Computed values

formula & symmetry & case & functional & remark & result \\
\hline
Rb$_{6}$Au$_{4}$BrCl & No. 139 & - & BEEF-vdW & - & bulk modulus K 12 GPa \\
SrSnSeTe & Pmm2 & - & LAK & doubtful: it includes the strain energy of another functional's geometry & formation energy -1.14 eV atom⁻¹ \\
Si$_{3}$C & No. 12 & biaxially strained by -1.5% in the (001) plane & PET-OMat-S (machine-learned potential) & - & lowest zone-center optical phonon frequency (negative if imaginary) 69.30 cm-1 \\
CsCaSbCl6 & P312 & - & DFT (PBEsol) & - & electron band mass 1.25 m_0 \\